First-principles data

Formula; Space group; Functional; Remark; Net moment [μB/atom]
La4RhTe3; Pm-3m; r²SCAN+rVV10; -; 0.00
Nb5CrO6; P4/mmm, no. 123; r2SCAN; -; 0.00
SnPd5CsTe2; P4/mmm, no. 123; r²SCAN+rVV10; -; 0.00
AuCu6O8; Immm, no. 71; r2SCAN; -; 0.07
AlTa3C2 MAX phase; -; r²SCAN+rVV10; -; 0.00
Rh6Cu3KO12; P-62m, no. 189; r2SCAN; the magnetic order is undecided; 0.00
Ir2Te3Se3; Pmn2_1, no. 31; r²SCAN+rVV10; -; 0.00
WTa8; P-31m, no. 162; r²SCAN+rVV10; -; 0.00
CuLiKPO4; P3_2, no. 145; r2SCAN; -; 0.00
Al2La2Si2As; R-3m, no. 166; r²SCAN+rVV10; -; 0.00
ReNb11B12; Pm, no. 6; r2SCAN; -; 0.00
double perovskite NbLuBa2O6; -; HSE06; -; 0.00
GaCu3Ni12V4; P2_1/m, no. 11; r2SCAN; the magnetic order is undecided; 0.00
Be2Zn2HgS5; P2/c, no. 13; r²SCAN+rVV10; -; 0.00
V4Y3O12; P2_1, no. 4; r2SCAN; the magnetic order is undecided; 0.21
Nb5KO8; C2/m, no. 12; r2SCAN; -; 0.00